Computed values

1. Li3Mg2(010) (space group C2/m), t_film = 9.6 Å: PBE surface energy 0.6 J/m2
2. sinoite (Si2N2O), (110) face, t_film = 18.7 Å: LDA surface energy 2.1 J/m2
3. galena (PbS) (space group Fm-3m), (001) face, t_film = 14.7 Å: revPBE (remark: doubtful: it includes the strain energy of another functional's geometry) surface energy 0.1 J/m2
4. chalcopyrite CuGaSe2(110), t_film = 10.0 Å: r²SCAN+D3(BJ) (remark: doubtful: it includes the strain energy of another functional's geometry) surface energy 0.6 J/m2
5. Cu2ClBr (space group Pmc21), (010) surface, 6.6 Å film: PBE (remark: doubtful: it includes the strain energy of another functional's geometry) surface energy 0.0 J/m2
6. PtSn4 (space group Ccce), (001) surface, 12.8 Å film: PBEsol surface energy 0.8 J/m2
7. α-WP2(100), t_film = 3.7 Å: PBE surface energy 1.5 J/m2
8. Na2LiGaAs2(110) (space group Cmce), t_film = 13.9 Å: PBE surface energy 0.5 J/m2
9. IrNi3(11-20) (space group R-3m), t_film = 7.8 Å: r²SCAN+rVV10 (remark: doubtful: it includes the strain energy of another functional's geometry) surface energy 2.8 J/m2
10. rock-salt RbF (space group Fm-3m), (001) surface, 16.8 Å film: SevenNet-l3i5 (machine-learned potential) surface energy 0.2 J/m2
11. C14 Laves phase TiFe2(10-10) (space group P63/mmc), t_film = 11.9 Å: MACE-MPA-0 (machine-learned potential) surface energy 2.6 J/m2
12. C40 NbSi2(0001), t_film = 4.4 Å: PET-OMat-S (machine-learned potential) (remark: doubtful) surface energy 1.9 J/m2
13. L12 Pt3Zn (space group Pm-3m), (111) surface, 11.2 Å film: PBE (remark: doubtful: it includes the strain energy of another functional's geometry) surface energy 1.3 J/m2
14. LiRh2As(110) (space group Fm-3m), t_film = 8.3 Å: BLYP surface energy 0.7 J/m2
15. Ti3MoCo2(110) (space group Fmm2), t_film = 6.4 Å: PBE surface energy 2.3 J/m2
16. rock-salt YN(001) (space group Fm-3m), t_film = 12.1 Å: LDA (remark: doubtful: it includes the strain energy of another functional's geometry) surface energy 1.3 J/m2
17. tetragonal WSi2(001) (space group I4/mmm), t_film = 3.9 Å: PBEsol surface energy 2.7 J/m2
18. W3GeSi5 (space group C2), (001) surface, 13.3 Å film: PBE (remark: doubtful: it includes the strain energy of another functional's geometry) surface energy 1.9 J/m2
19. ScInGaN3(11-20) (space group P3m1), t_film = 7.9 Å: PBEsol surface energy 2.1 J/m2
20. NiAs-type MoN (space group P63/mmc), (10-10) surface, 7.5 Å film: LDA surface energy 1.9 J/m2
21. NaBi (space group P4/mmm), (101) surface, 11.3 Å film: PBE surface energy 0.3 J/m2
22. CoNiSi2(010) (space group Pmc21), t_film = 5.8 Å: r²SCAN (remark: doubtful: it includes the strain energy of another functional's geometry) surface energy 3.2 J/m2
23. Hf3As2S3(10-10) (space group P-62m), t_film = 6.2 Å: PBE (remark: doubtful: it includes the strain energy of another functional's geometry) surface energy 1.6 J/m2
24. ordered CoP0.5As0.5(010) (space group Pmn21), t_film = 15.6 Å: SevenNet-l3i5 (machine-learned potential) surface energy 1.4 J/m2